Task: estimate the PBE+D3 result for CdMg2O4Zn (I4/mmm, tetragonal) (remark: doubtful: it includes the strain energy of another functional's geometry).
Answer: total energy with respect to the P4mm configuration with 29% unlike-atom pairs 14.28 meV/atom

Task: estimate the DFT-PBE result for HgMg2O4Zn (P4mm, tetragonal) (P4mm order with 57% unlike pairs).
Answer: total energy with respect to the P4mm configuration with 29% unlike-atom pairs -0.930 meV/atom